First-principles data

With DFT (r2SCAN), we obtain for Ca4Pt (Pm-3m, No. 221) a lattice constant a of 5.660 Å, a density of 3.255 g/cm³ and a mean distance to the nearest neighbour of 3.064 Å.
Calculations on Li2RaPbSe4 (I-42m, No. 121) with rVV10 yield an electron effective mass of 0.38 m_e.
With DFT (r2SCAN), we obtain for ordered Mg0.5Cd0.5O (R3m, No. 160) (under 2 GPa) a volume of 13.7 Å³/atom.
Calculations on TaHfSi (Fmmm, No. 69) with vdW-DF3-opt1 yield a calculated band gap of 0.00 eV.
With PBEsol+D3, we obtain for ordered In0.5Al0.5Sb (R3m, No. 160) a calculated band gap of 0.32 eV.
Calculations on CdZnSeTe (P3m1, No. 156) (biaxially strained by -1.5% in the (0001) plane) with PET-MAD-S 1.6 (machine-learned potential) yield an energy relative to the unstrained cell of 3.480 meV/atom and a mean in-plane stress, positive in tension of -1.321 GPa.
Calculations on ZrHfNbN3 (P3m1, No. 156) with PBEsol+SOC yield a density of states within about 0.2 eV of the Fermi level of 0.344 states/eV per atom.
With hybrid DFT (HSE06), we obtain for Sr2Bi2O7 (Imma, No. 74) a lattice constant a of 7.774 Å, a lattice constant b of 10.78 Å, a lattice constant c of 7.871 Å, a density of 7.101 g/cm³, a mean distance to the nearest neighbour of 2.140 Å and a shortest distance from O to its first shell of neighbours of 2.035 Å.